crystal  symmetry  system  functional  remark  result
ordered Zr₀.₅Ti₀.₅Ni₃  No. 65  -  DFT (r2SCAN)  -  DOS within ~0.2 eV of EF 0.700 states/eV per atom
Rh₂PtCu₃  No. 38  strained +2.25% in shear between [100] and [010]  hybrid DFT (HSE06)  -  DOS within ~0.2 eV of EF 0.743 states/eV per atom; total energy per atom referenced to zero strain 1.991 meV/atom; τ 2.131 GPa
CrRh₂  No. 194  (112̄0)-plane biaxial strain: +2%  DFT-PBEsol  -  DOS within ~0.2 eV of EF 0.826 states/eV per atom; total energy per atom referenced to zero strain 17.97 meV/atom; direction-averaged in-plane stress σip (positive for tension) 10.82 GPa
NiCu2  P-3m1  +2.25% uniaxial strain along [11-20]  vdW-DF2  -  DOS within ~0.2 eV of EF 0.657 states/eV per atom; average Fermi velocity 4.460 10⁵ m/s; total energy per atom referenced to zero strain 2.405 meV/atom; axial stress under uniaxial loading (tensile positive) 1.946 GPa
Rh₅Ge₃  No. 65  fixed Rh₅Sn₃ cell  HISS  -  DOS within ~0.2 eV of EF 0.317 states/eV per atom
Sr₂TaO₄  No. 139  under an applied pressure of 2 GPa  hybrid DFT (HSE06)  -  DOS within ~0.2 eV of EF 0.248 states/eV per atom
AgCoIn₂Bi₂  No. 22  -  DFT-PBEsol  -  DOS within ~0.2 eV of EF 0.626 states/eV per atom; spin polarisation of the electronic states near the Fermi level -22.63 %; GH 24.49 GPa; Young's modulus E in the Hill approximation 66.28 GPa; max. atomic spin moment ms 0.507 μ_B; ν (Hill average) 0.353
TaBS  R-3m  on the lattice of TaBSe  rVV10  -  DOS within ~0.2 eV of EF 0.164 states/eV per atom
Nb₂TaVC₂  No. 8  -  AM05  -  DOS within ~0.2 eV of EF 0.370 states/eV per atom
RbLiZnF₆  No. 149  -  MS2  -  DOS within ~0.2 eV of EF 1.121 states/eV per atom
Mg2TaIn  P4/mmm  -  WC+SOC  -  DOS within ~0.2 eV of EF 0.384 states/eV per atom; average Fermi velocity 4.624 10⁵ m/s
Nb₅Pt  No. 12  -  hybrid DFT (HSE06)  -  DOS within ~0.2 eV of EF 0.572 states/eV per atom; GH 66.44 GPa; Young's modulus E in the Hill approximation 180.1 GPa; ν (Hill average) 0.355; speed of sound (longitudinal, polycrystalline) 5.295 km/s; aggregate shear-wave velocity VS 2.510 km/s
InGa₂BSb₄  No. 6  (001) plane strained biaxially by +3%, remaining dimensions unchanged  MS-B86bl  doubtful: the average over energy may be far from the value at the Fermi level itself, and can even change the other way  DOS within ~0.2 eV of EF 0.062 states/eV per atom
Ir2PtNi  I-4m2  -  hybrid DFT (HSE06)  -  DOS within ~0.2 eV of EF 0.812 states/eV per atom; average Fermi velocity 4.574 10⁵ m/s
ScTi2N3  P-3m1  -  r2SCAN+SOC  -  DOS within ~0.2 eV of EF 0.320 states/eV per atom
CaYSbS  No. 160  -  LDA+SOC  -  DOS within ~0.2 eV of EF 0.114 states/eV per atom
YRhNiB2C  I-4m2  -  DFT (LDA)  -  DOS within ~0.2 eV of EF 0.210 states/eV per atom
Ir₂PdSi₂  No. 127  -  r2SCAN+rVV10  -  DOS within ~0.2 eV of EF 0.316 states/eV per atom
GaAl₂Ge  No. 160  -  rev-vdW-DF2  -  DOS within ~0.2 eV of EF 0.285 states/eV per atom; average Fermi velocity 9.935 10⁵ m/s
Ta₂Ti₃N₅  No. 187  fixed Ta₂W₃N₅ cell  DFT-PBEsol  doubtful: two programs disagree under PBEsol  DOS within ~0.2 eV of EF 0.629 states/eV per atom
LaYGa2In2  P-3m1  -  hybrid DFT (HSE06)  -  DOS within ~0.2 eV of EF 0.379 states/eV per atom
HfTe₂  No. 186  (0001)-plane biaxial strain: +1%  MS0  -  DOS within ~0.2 eV of EF 0.223 states/eV per atom
Sc3Ru2Pt  Cmmm  on the lattice of Sc3Ru2Ni  r2SCAN+rVV10  -  DOS within ~0.2 eV of EF 0.393 states/eV per atom
In3TeIS  P3m1  on the lattice of In3TeSeS  TM  doubtful  DOS within ~0.2 eV of EF 0.403 states/eV per atom
FeSi  No. 191  fixed FeGe cell  r2SCAN+SOC  -  DOS within ~0.2 eV of EF 0.585 states/eV per atom; max. atomic spin moment ms 2.294 μ_B; largest orbital moment magnitude on any atom 0.042 μ_B
Au₄Cu₂Ga  No. 139  -  r2SCAN-L  -  DOS within ~0.2 eV of EF 0.289 states/eV per atom
TiPdIn  No. 194  -  HSE12  -  DOS within ~0.2 eV of EF 0.450 states/eV per atom
La₆LuScO₂  No. 225  (001)-plane biaxial strain: -0.5%  DFT (r2SCAN)  -  DOS within ~0.2 eV of EF 0.825 states/eV per atom; total energy per atom referenced to zero strain 0.419 meV/atom; direction-averaged in-plane stress σip (positive for tension) -0.487 GPa
ordered Hf₁.₅Zr₀.₅InC  No. 156  -  LDA (VWN)  -  DOS within ~0.2 eV of EF 0.269 states/eV per atom
Ta₂TiWC₂  No. 156  -  DFT (r2SCAN)  -  DOS within ~0.2 eV of EF 0.212 states/eV per atom; directionally averaged bare plasma frequency 1.943 eV; basal-plane Drude plasma energy ħω_p 2.048 eV; unscreened plasma frequency along c 1.714 eV; direction-averaged ρλ 39.99 10⁻¹⁶ Ω m²; in-plane ρ0 × λ (⊥ c) 36.39 10⁻¹⁶ Ω m²
In₂Mg  No. 12  -  DFT (r2SCAN)  doubtful  DOS within ~0.2 eV of EF 0.409 states/eV per atom
Mo2Ag2Cu  I4mm  +0.8% uniaxial strain along [001]  DFT (r2SCAN)  -  DOS within ~0.2 eV of EF 0.665 states/eV per atom; total energy per atom referenced to zero strain 0.340 meV/atom; axial stress under uniaxial loading (tensile positive) 0.936 GPa